compound; space group; case; functional; remark; result
interstitial oxygen near the interface between amorphous HfO2 and the underlying amorphous InGaZnO4; -; depth 0.7 Å in amorphous InGaZnO4 measured from interface 1, bonds to 1 In and 1 O in the +1 charge state and to 1 Ga, 1 In and 1 Zn in the -2 state; hybrid DFT (HSE06); "one site in one model; the glass itself may hold the carrier; includes a wider rearrangement of the stack; the defect moves or rebonds away from this site; not converged with the cell's size; its depth differs with its charge; this method missed its lab check"; "0/-2 trap level above the valence band edge of amorphous InGaZnO4 2.36 eV; (0/-2) charge transition level below the CBM of amorphous InGaZnO4 0.26 eV; 0/-2 trap level above the valence band edge of amorphous HfO2 2.10 eV; (0/-2) charge transition level below the CBM of amorphous HfO2 3.45 eV"
splitting of surface-bound CH3CH2OH into surface-bound CH3CH2O and H on the rhodium (111) surface already carrying 1.9 ethylcyclopentadienyl ligands per square nanometer; -; 1.57 nm² of surface per periodic cell; harmonic transition-state theory on rev-vdW-DF2; this method missed its lab check on clean surfaces' barriers; "decadic logarithm of the forward rate coefficient in s⁻¹ at 200 °C 7.7; decadic logarithm of the forward rate coefficient in s⁻¹ at 300 °C 8.4; decadic logarithm of the forward rate coefficient in s⁻¹ at 400 °C 9.0; common logarithm of the rate constant of the back reaction in s⁻¹ per site, at 300 °C and unit coverages 7.1"
hydroxylated (-111)-oriented monoclinic HfO2 surface with 2.3 × 10¹⁴ terminal and 2.3 × 10¹⁴ bridging OH per cm²; -; "band of the Si-N stretch of N bonded to two C, Hf and Si (mixed with the symmetric Si-C stretch of CH3 bonded to Si; one mode per cell) at the reacting site after the step O-H* + SiMe2(NMe2)2 → O-SiMe2(NMe2)* + HNMe2, cell covering 1.3 square nanometres"; DFT (PBEsol); "not checked against measurements; the product may have lower forms"; I_IR per cell (E ⊥ surface) 12 km/mol
BAs (F-43m) with C on 1.56% of the As sites (5.7×10²⁰ cm⁻³); -; periodic array of neutral dopants, at the undoped r2SCAN lattice, no spin-orbit coupling; HSE06 on r2SCAN geometries; not checked against measurements; impurity scattering potential for holes (rms matrix element times cell volume) at q = 0.57 Å⁻¹ and 0.35 eV from the valence band edge 15 eV Å³
Re; P63/mmc; F trapped at a vacancy, F next to 3 Re; DFT (r2SCAN); -; "net Bader charge of fluorine -0.71 e; volume of the F atom's Bader basin 8.6 Å3"
ordered Hf0.5Zr0.5O2; Pc; (Va(O)–Si(Hf)) defect complex, polar orthorhombic phase, Hf and Zr in alternate (001) planes, charge -1, spin 1/2, on the O site with 2 Hf and 1 Zr at a mean 2.11 Å, about C1 symmetry, nucleus: O with 1 Hf at 2.02 Å and 2 Zr at 2.03 to 2.10 Å, 3.1 Å from the atom with the most spin; hybrid DFT (HSE06); -; "¹⁷O hyperfine coupling (A_xx + A_yy + A_zz)/3 -11.8 MHz; ¹⁷O dipolar hyperfine coupling T (A∥ = a_iso + 2T) -1.27 MHz; ¹⁷O quadrupolar coupling constant C_Q -0.91 MHz; EFG asymmetry parameter η 0.70; Voronoi spin population of the atom 0.022 electrons; N_s↑ − N_s↓ in the atom's PAW sphere 0.001 electrons"
Nb2N; P-31m; Hf migration by the vacancy mechanism, on Nb's site, paired with a vacancy of Nb; RPBE on r2SCAN geometries; "not checked against measurements; activation energies built on it missed their lab check"; "migration barrier within the (001) plane 3.00 eV; upper bound on the migration barrier for three-dimensional diffusion 3.58 eV; highest saddle-point energy for solute jumps, relative to the most stable solute–vacancy pair 2.84 eV"
Ru(0001) with 1 ML of H in fcc sites; -; N atom (bonded to 3 C and Al) of intact adsorbed AlH3(NMe3), θ = 0.99 nm⁻²; PBEsol ΔSCF on r2SCAN+rVV10 geometries; "not checked against measurements; the hole is probably overscreened in this small cell"; core-level N 1s binding-energy shift (relative to N bonded to 3 C and Al in gaseous AlH3(NMe3), after adding the adsorbate-free surface's work function) -0.42 eV
(101)-oriented α-cristobalite SiO2 with a single-silanol surface concentration of 4.9 × 10¹⁴ cm⁻²; -; Sr atom (bonded to 10 C, and to 2 O of the surface) of intact adsorbed Sr(C5Me5)2, θ = 0.61 nm⁻²; r2SCAN+rVV10; at best metastable, as a reacted form is lower; "min. Sr-C bond distance 2.82 angstrom; d_max(Sr–C) 3.07 angstrom; shortest Sr–O_surf bond distance 2.79 angstrom; max. Sr-O bond length (adsorbate-substrate) 2.97 angstrom; vertical offset Δz from the highest non-H atom of the pre-adsorption surface 1.9 angstrom"
Ir(111)-(2×2) with 0.25 ML of O in fcc sites; -; "surface O atom (bonded to 2 Ir, and to C of the adsorbate; 0.4 Å above the adsorbate-free surface's top heavy atom) beside intact adsorbed CpH, θ = 0.98 nm⁻²"; r2SCAN ΔSCF on r2SCAN+rVV10 geometries; "its lab check passed, but had no case like this; a bond of the surface opens"; O 1s binding energy (referenced to the Fermi level, calibrated to one measured line) 530.41 eV
gaseous Co(iPr-amd)2⁺; -; triplet, cation of: bis(N,N'-diisopropylacetamidinato)cobalt; r2SCAN-D4//ωB97X-D3(BJ); -; electronic spin-state splitting E_quintet − E_triplet 0.28 eV
CH3OH(a) → CH3(a) + OH(a) on iodine-precovered molybdenum (321) at 6.3 I nm⁻²; -; 1.11 nm² of surface per periodic cell; optB88-vdW//rev-vdW-DF2; not checked against measurements; ΔE_r (each adsorbed species calculated separately) -1.29 eV
cubic yttrium sesquioxide; -; (O(i)–Si(Y)) defect complex, charge +1, C1 symmetry, local vibrational mode: the highest of 5, mainly a stretch of O-O; DFT (r2SCAN); its lab check passed, but had no case like this; "wave number within the harmonic approximation 946 1/cm; harmonic frequency with the defect's ²⁸Si replaced by ³⁰Si 944 1/cm; harmonic LVM frequency with the defect's ¹⁶O replaced by ¹⁸O 922 1/cm; ω_harm (¹⁶O → ¹⁸O at an O 1.47 Å from the defect O) 928 1/cm"
rutile TiO2 with 2 Sc for Ti and 1 O vacancy in 24 formula units; -; lowest arrangement found, stress-free, space group P1, the ideal rutile cell's axes a ≤ b; PBEsol on r2SCAN+rVV10 geometries; not checked against measurements; "average Born effective charge of O along the a axis -2.93 e; site-averaged b-axis Born effective charge of oxygen -2.92 e; ⟨Z*_cc⟩ of O -3.57 e"
amorphous SiOCN with 11 at.% H (Si40O40N18C10H14 model); -; reaction Si-C + CH3OH → Si-OCH3 + H-C of one molecule with one Si-C bond, attack on Si bonded to 1 O and 3 C, cleaving one typical 1.84 Å bond to C that carries 2 H and 2 Si, at 105°, 109° and 114° to that bond; rev-vdW-DF2 on r2SCAN+rVV10 geometries; "barely checked against measurements; the glass is a bond-switching model; probably about 0.2 eV too low, to judge by coupled cluster on molecules"; "relative TS energy ΔE_TS (w.r.t. the gas-phase reactant and guest-free glass) 2.61 eV; E_TS − E(lowest state of the molecule beside the bond) 3.41 eV"
hydroxylated α-Al2O3(0001), with 15.3 bridging OH per nm²; -; "Zr atom (in C9H24N3Zr; bonded to 3 N, and to 3 O of the surface) of the adsorbed product of the step O-H* + Zr(NEtMe)4 → O-Zr(NEtMe)3* + HNEtMe, coverage 0.73 per nm²"; r2SCAN on r2SCAN+rVV10 geometries; the product may have lower forms; "net Bader charge of the zirconium atom in the ground state 2.50 e; net Bader charge of the core-ionized zirconium atom, core-hole charge included 2.44 e; Bader electrons gained by the adsorbate upon core-hole creation (overestimates the charge transfer) 0.27"
Ti(N(CH3)2)3Cp adsorbed on Si-terminated C54-TiSi2(111) precovered with 8.8 Si per nm²; -; 1.82 nm² of surface per periodic cell; r2SCAN+rVV10//rev-vdW-DF2; "the same calculation in rev-vdW-DF2 missed its lab check on clean surfaces; the search may have missed a lower arrangement of the layer"; "ΔE_f (reference: Ti(N(CH3)2)3Cp gas) -1.63 eV; ΔE_ads relative to the clean surface (positive = weaker adsorption) -0.27 eV"
monoclinic HfO2(001) film on an amorphous SiO2 substrate; -; "O vacancy with added 2 H (charge +4; 0.5 Å into the amorphous SiO2 from the interface; nearest its centre are H at 0.9 Å, O at 1.5 Å and O at 2.1 Å) in a stack"; PBEsol on HSE06 geometries; "atoms' shifts narrowly missed their lab check; one small model of the interface; atoms move off their sites; the passivant doesn't stay bonded at the defect"; "defect-induced initial-state O 1s core-level shift for one atom 6.2 Å from the defect center 1.08 eV; defect-induced initial-state O 1s core-level shift for one atom 6.8 Å from the defect center 0.83 eV"
wurtzite GaN doped with 33.3% Lu on the cation sites; -; -1% biaxially strained (0001) film, disorder represented by a single Ga32Lu16N48 SQS, concerted polarization flip through the flat-layered hexagonal structure; r2SCAN+rVV10; -; "volume per cation at the transition state 24.62 Å3; axial ratio c/a of the saddle-point configuration 1.548; calculated band gap (at the transition state) 2.02 eV"
near-interfacial V_O defect with one F atom added, a-Al2O3 on a-SiO2; -; distance from interface 2 into the amorphous Al2O3: 0.5 Å; TASK; "one site in one model; shallow levels aren't counted"; "stable charge state at the VBM of amorphous Al2O3 1 e; stable charge state at the CBM of amorphous Al2O3 -1 e"
dissociation of adsorbed Ta(N(CH3)2)4(NH3) into adsorbed Ta(N(CH3)2)3(NH3) and adsorbed N(CH3)2 on N-terminated ε-TaN(10-11); -; -; RPBE//rev-vdW-DF2; this method puts whole depositions too far uphill; ΔE_r (each adsorbed species calculated separately) -2.52 eV
2H-aluminium nitride; -; Hg(Al) defect, charge 0, spin 1/2, about C3v symmetry, nucleus: Al with 4 N at 1.87 to 1.89 Å, 1.89 Å from the atom with the most spin, mean of 3 alike; DD-PBE0 on HSE06 geometries; the isotropic part lacks core polarization; "a_iso(²⁷Al) -20.3 MHz; axial part b of the aluminum-27 hyperfine interaction (A∥ = A_iso + 2b) 0.64 MHz"
3C-SiC; F-43m; Al on Si's site next to Al on Si's site, in its lowest form at each charge; DFT (r2SCAN); "the pair may not be bound; not checked against measurements"; "(2−/−) double acceptor level above the valence band 0.65 eV; pressure coefficient of the energy separation from the VBM up to the (-1/-2) level 3 meV/GPa; pressure coefficient of E_C − ε(-1/-2) -6 meV/GPa"
the aqueous oxidation of the Ge-Si bond of GeH(OH)2-SiH3 (a cluster model of SiGe) by H2SO5; -; 3 further explicit waters, etchant at 1 mol/L, its parts already together, multistep oxidation; r2SCAN-D4/SMD//B3LYP-D4; "this method missed its lab check; ωB97M-V's barriers for Ge and SiGe are far above those from measured etch rates"; "Gibbs energy of activation at 25 °C taken as the largest increase from the reactants or any preceding minimum 69.8 kJ/mol; per-bond log10 TST rate (rate in s⁻¹) for 1 M preassociated etchant at T = 25 °C 0.6"